Simulation summary

Q: What does HSE06 give for a V_Ga-V_N pair in hexagonal GaN (charge +1, spin 1/2, about C1 symmetry, nucleus: Ga with 4 N at 1.93 to 1.95 Å, 1.93 Å from the atom with the most spin) (remark: the isotropic part lacks core polarization)?
A: The principal ⁶⁹Ga hyperfine value (smallest in size) is -91.3 MHz, the principal ⁶⁹Ga hyperfine value (middle in size) is -101 MHz and the principal ⁶⁹Ga hyperfine value (largest in size) is -105 MHz.

Task: estimate the HSE06 result for an Al_Ga-Oᵢ pair in GaInO₄Zn [P2/m] (Ga and Zn ordered in rows, charge +1, spin 1/2, about Cs symmetry, nucleus: Ga with 5 O at 1.89 to 2.06 Å, 4.28 Å from the atom with the most spin) (remark: the isotropic part lacks core polarization).
Answer: principal ⁶⁹Ga hyperfine value (smallest in size) -0.99 MHz, principal ⁶⁹Ga hyperfine value (middle in size) -1.42 MHz and principal ⁶⁹Ga hyperfine value (largest in size) -1.45 MHz

Q: What does HSE06 give for the point defect V_Ga in β-Ga₂O₃ [C2/m] (charge +1, spin 1, on the Ga site with 4 O at a mean 1.84 Å, about C1 symmetry, nucleus: Ga with 5 O at 1.88 to 2.05 Å, part of the defect, 3.5 Å from the atom with the most spin) (remark: a lower, rearranged state exists; the state is in doubt; the isotropic part lacks core polarization)?
A: The principal ⁶⁹Ga hyperfine value (smallest in size) is -2.19 MHz, the principal ⁶⁹Ga hyperfine value (middle in size) is -3.36 MHz and the principal ⁶⁹Ga hyperfine value (largest in size) is -3.38 MHz.